[r²SCAN] Ge1 O6 Sr1 W1 (P312), (0001) face, outermost layer a half layer of Sr, subsurface 3 O: surface formation energy = 0.91 J m⁻²
[r²SCAN+rVV10] Co1 Ni1 S4 (C2/m): formation energy per atom = -0.38 eV atom⁻¹